Calculated properties

OFR2 gives Zr substituting for Er in ErPt2 in Fd-3m (1 in 8) (remark: not the ground state) a spin polarisation near the Fermi level of -61.89 % and a largest spin moment on one atom of 2.610 μB.
r2SCAN+rVV10 predicts that 1T-silicon ditelluride has a lattice constant a of 3.787 Å and a lattice constant c of 6.778 Å.
HSE06+D3 gives GaAlS<sub>2</sub>Se in Cmc2<sub>1</sub> a theoretical band gap of 2.4 eV.
r2SCAN+SOC gives ScPtAl (001) in Pnma (7.5 Å film) a work function of 3.6 eV.